We ran r2SCAN+rVV10 on atomic S adsorbed on bare CoSi2(111), ending in a Si-Co-Si trilayer (areal density of adsorbates: 0.91 nm⁻²) (remark: a bond of the surface opens) and found that its sum of the net atomic Bader charges over the adsorbate is -1.21 e, its change in work function on adsorption (ΔΦ) is -0.09 eV and its absolute Hirshfeld spin moment of the adsorbate is 0.00 Bohr magnetons.

When a free-standing (111) slab of monoclinic (P21/c) ZrO₂ with 5 cation layers (1 H₂O adsorbed on each surface per 49 Å² cell) is calculated with r2SCAN+rVV10 (remark: not checked against measurements), the cation interlayer relaxation Δd_1,2 vs. bulk (counted from the surface inward, top and bottom averaged) is 0.2 % and the cation interlayer relaxation Δd_2,3 vs. bulk (counted from the surface inward, top and bottom averaged) is 0.3 %.

When the gas-phase dissociative ionization e⁻ + GeH2(OMe) → GeH(OMe)⁺ + H + 2 e⁻ is calculated with CCSD(T)//ωB97X-D3(BJ) (remark: not checked against measurements), the reaction threshold energy from thermochemistry at 0 K is 10.57 eV.

When a free-standing (111) slab of monoclinic (P21/c) Hf₀.₅Zr₀.₅O₂ with 5 cation layers (Hf/Zr on alternate atomic planes, both surfaces substituted, each with 1 × (3 O → 2 N) per 49 Å² cell) is calculated with r2SCAN+rVV10 (remark: not checked against measurements), the surface energy per unit area (mean of both faces, relative to the crystal and free NH3 and H2O at 0 K) is 3.39 J m⁻², the total energy referenced to the monoclinic (P21/c) bulk crystal and isolated NH₃ and H₂O at T = 0 K is 1036.7 meV per cation, the formation energy from the clean slab per 2 N substituted for 3 O (NH₃ consumed, H₂O released, negative if exothermic) is 5.342 eV, the magnitude of the vacuum-level offset between the two faces is 0.08 eV and the ionisation energy change ΔIE from the bare film (bulk band-edge reference, two-face average) is -0.72 eV.

When HNMe2 adsorbed on bare monoclinic HfO2(001) (coverage 0.95 per nm², intact) is calculated with r2SCAN+rVV10 (remark: the surface is metastable, as it has a lower form), the shortest interfacial N-Hf bond, adsorbate N to substrate Hf is 2.33 Å and the largest change in C–N bond distance upon adsorption is 0.029 Å.

We ran r2SCAN+rVV10 on an isolated TiO₂(101) slab of 4 cation layers cleaved from bulk anatase (I41/amd) (2×1 lateral supercell (A = 39 Å²), top and bottom surfaces each carrying 2 HCl) (remark: not checked against measurements) and found that its mean Bader charge of the cations in cation layer 1, counted inward from the surface and averaged over the two faces is 2.34 e and its mean Bader charge of the cations in cation layer 2, counted inward from the surface and averaged over the two faces is 2.36 e.

We ran r2SCAN+SOC + Boltzmann transport with a constant mean free path on the potassium niobium oxide KNb₄O₆ (space group P4/mmm) (at the r2SCAN equilibrium geometry) (remark: the same calculation in r2SCAN missed its lab check) and found that its 295 K ordinary Hall coeff. (low field, B along a, − for electrons, + for holes) is 1.65 ×10⁻¹⁰ m³/C, its 295 K low-field ordinary Hall coefficient (B along c, electrons negative, holes positive) is 2.37 ×10⁻¹⁰ m³/C and its ordinary Hall coefficient R_0 in the weak-field limit at 295 K, averaged over directions (negative for electron-like carriers) is 1.89 ×10⁻¹⁰ m³/C.

We ran r2SCAN+rVV10 on a gain peak (mostly the Si-H stretch of SiH3 bonded to Ge) in the infrared difference spectrum (after less before, reacting groups only, field normal to the surface, 20 cm-1 line width) of the step SiH4(g) → SiH3* + H* (at two bonded surface atoms (bare Ge and bare Ge)) on Si(110) with adsorbed H covering the rest of the surface (simulation cell of 1.3 nm²) (remark: not checked against measurements; this method's intensities are noisy on Si and Ge, and weak ones by twofold or more; the product may have lower forms) and found that its IR intensity increase ΔI per cell, as one line of the same peak height is 34 km/mol.

When substitutional Pd (Pd_{C}) in diamond (carbon) (q = +1, 1 unpaired spin) is calculated with DFT-PBEsol (remark: rough, as its spin state depends on the k-points), the d_Pd–C (4 nearest C) is 1.85 Å and the stretching force constant between palladium and each of its 4 nearest carbon atoms is 26.3 eV/Å².

When an O atom (bonded to 4 Ga; 3.06 Å from the defect) at interstitial H (charge -1; as H on metal; nearest metals Ga at 1.6 Å, Ga at 2.1 Å, Ga at 2.8 Å, Ga at 2.8 Å and Ga at 3.5 Å) in Ga₂O₃ in the amorphous state is calculated with HSE06 on r2SCAN geometries (remark: such values missed their lab check; a learned potential made the glass; usually not the lowest form at this charge), the NQCC C_Q for ¹⁷O is 2.35 MHz.

When an O atom (of a hydroxyl; neighbours In at 2.23 Å (which has 6 O), In at 2.35 Å (6 O), In at 2.41 Å (6 O); H at 0.971 Å; 0.97 Å from the defect) at interstitial H (charge +1; as a hydroxyl; nearest metals In at 2.5 Å, In at 2.6 Å, In at 2.6 Å, In at 2.9 Å and In at 3.1 Å) in amorphous indium gallium zinc oxide with an atomic ratio of In:Ga:Zn = 10:1:1 is calculated with LAK ΔSCF on r2SCAN geometries (remark: a learned potential made the glass; without the cell's charged background, about 0.2 eV higher per unit of positive charge), the core-electron binding energy shift ΔCEBE of O 1s from the O mean in the defect-free film is 1.63 eV.

When a short-circuited Ag(001)/KNbO₃(001)/Ag(001) capacitor with a tetragonal P4mm film (16 cation planes thick, ending in NbO2 below and KO above, fcc Ag strained to fit the film, abrupt single-domain model, polarized toward the top interface, planes counted from the interface that the polarization points away from) is calculated with r2SCAN+rVV10 (remark: not checked against measurements), the out-of-plane polar cation–anion displacement in cation layer 13 is 0.20 Å, the out-of-plane polar cation–anion displacement in cation layer 14 is 0.15 Å, the out-of-plane polar cation–anion displacement in cation layer 15 is 0.20 Å and the out-of-plane polar cation–anion displacement in cation layer 16 is 0.04 Å.

When a Zn atom (bonded to 4 O at 1.92 to 2.03 Å) (the higher in coupling of 2 such) in low-density a-InGaZnO₄ model with ρ = 5.53 g·cm⁻³ (defect-free, melt-quenched sample 2) is calculated with DFT-r2SCAN (remark: such values missed their lab check; a learned potential made the glass; the sign means little, as η is near 1), the ⁶⁷Zn NQCC (C_Q) is 22.5 MHz and the asymmetry η_Q of the quadrupole coupling tensor is 0.91.

When gaseous CoCl2(SMe2) (name: dichloro(dimethyl sulfide)cobalt) is calculated with ωB97M-V//ωB97X-D3(BJ) (remark: not checked against measurements), the IE_v is 9.34 eV, the electron affinity at the fixed neutral geometry is 1.64 eV, the adiabatic EA is 1.76 eV and the vertical detachment energy (VDE) of the anion is 1.89 eV.

When thermal ALD of NiAl on Al/Ni-terminated NiAl(110) from Ni(CH2CHCH2)Cp, then Al(N(CH3)2)3, then H2 (doses: 10 Pa for 2 s then 100 Pa for 10 s then 100 Pa for 10 s, with 5 s purges) is calculated with a mean-field microkinetic model on optB88-vdW//rev-vdW-DF2 (worse than guessing on published processes) (remark: this model missed its lab check; the model has no sink for the precursor's carbon, so any that stays limits growth; self-limited growth, off the film's composition, with solid AlN favoured), the net growth per cycle (GPC) of Al at 300 °C is 27 atoms/nm² and the net growth per cycle (GPC) of Ni at 300 °C is 0.30 atoms/nm².

We ran r2SCAN+rVV10 on a surface Mo atom (bonded to H and 10 Mo, and to Si of the adsorbate; level with the adsorbate-free surface's top heavy atom; one of 2 alike) beside reacted SiH4 (split into SiH (on Mo) and 3 × H (on Mo)) on bare Mo(110) (coverage 0.89 per nm²) (remark: other products may be lower) and found that its bonded Mo–H distance is 1.93 Å, its d_min(Mo–Mo) is 2.66 Å, its maximum bond distance r_max(Mo–Mo) is 3.32 Å and its Mo(surface)-Si(adsorbate) bond distance is 2.41 Å.

We ran rev-vdW-DF2//r2SCAN+rVV10 on Si₂H₆ on the bare (110) surface of rutile SnO₂ (molecular adsorbate, areal density 0.78 nm⁻²) (remark: not checked against measurements; depends on the slab's thickness; at best metastable, as a reacted form is lower in r2SCAN+rVV10) and found that its electronic adsorption energy ΔE_ads, exothermic negative is -0.80 eV.

We ran DFT-r2SCAN on a Ga atom (bonded to 4 O; 3.37 Å from the defect) at interstitial H (charge +1; as a hydroxyl; nearest metals Zn at 2.4 Å, In at 2.7 Å, In at 2.7 Å, In at 2.7 Å and Ga at 3.4 Å) in amorphous indium gallium zinc oxide with an atomic ratio of In:Ga:Zn = 3:1:2 (remark: such values missed their lab check; a learned potential made the glass) and found that its ⁷¹Ga NMR quadrupolar coupling parameter C_Q is -12.8 MHz and its asymmetry η_Q of the quadrupole coupling tensor is 0.28.

We ran transition-state theory on r2SCAN+rVV10 on acetic acid adsorbed on amorphous SiO₂ with a methylated surface, used as a model of SiOCH, having 2.8 Si-CH₃ and 1.4 OH per square nanometer (1.45 nm² supercell, gas pressure 10 Pa) (remark: not checked against measurements; a lower, reacted state exists; one patch of a glass that a learned potential made; the slab may have a lower form) and found that its lg θ_eq for molecular adsorption at 250 °C, with no reactions considered is -5.4.

We ran r2SCAN+rVV10 on one Ar atom in amorphous SiO₂ with one OH group per six Si atoms (Si₃₆O₇₅H₆ model) (saddle-point configuration at one amorphous cell's Si12O12 ring bottleneck, nearest atom 2.28 Å from the center in the gas-free matrix, minimum penetrant–matrix distance Ar–O 2.77 Å) (remark: the glass is a bond-switching model) and found that its highest harmonic vibrational wavenumber of the guest in the rigid glass is 190 cm-1 and its 2nd highest harmonic vibrational wavenumber of the guest in the rigid glass is 110 cm-1.

We ran PBE0-D3(BJ)//ωB97X-D3(BJ) on the gas-phase dissociation Ta(NtBu)(OH)3 → Ta(OH)3 + NtBu (remark: not checked against measurements) and found that its energy required to break the bond at T = 0 K is 5.88 eV.

When the Pd-In compound PdIn (space group Pm3̄m) (at the r2SCAN equilibrium geometry) is calculated with r2SCAN+SOC, the average carrier speed at the Fermi level is 11.8 ×10⁵ m/s.

We ran DFT-HSE06 on m-HfO₂ (space group P21/c) with substitutional Al at 6.25% and Y at 6.25% of cation sites plus charge-compensating vacancies at 3.12% of O sites (fully relaxed, single Hf₂₈Al₂Y₂O₆₂ SQS) (remark: not checked against measurements) and found that its calculated VBM–CBM gap (counting any defect levels) is 5.41 eV.

We ran ωB97M-V//PBE0-D3(BJ) on the gas-phase reaction Mg(NEt2)2 + H2O → Mg(NEt2)(OH) + HNEt2 (remark: not checked against measurements) and found that its ΔH(298 K) of reaction is -55.2 kJ/mol, its Gibbs free energy change of the reaction at 298 K and 1 bar is -69 kJ/mol, its Gibbs free energy change of the reaction at 500 K and 1 bar is -80 kJ/mol and its Gibbs free energy change of the reaction at 700 K and 1 bar is -92 kJ/mol.